DFT results

We ran rev-vdW-DF2 on solid W(iPr-amd)(C5Me5)(CO)2 (molecules packed in space group P212121, Z(primitive) = 4) and found that its mean W-C bond length is 2.252 Å, its mean W-N bond length is 2.182 Å, its shortest intermolecular O-H contact is 2.46 Å, its shortest intermolecular C-H contact is 2.74 Å and its shortest intermolecular H-H contact is 2.25 Å.